{"compound": "GaAs", "system": "Gd_Ga center, electrically neutral", "method": "r²SCAN", "off-centre shift of gadolinium relative to the lattice site [angstrom]": 0.00}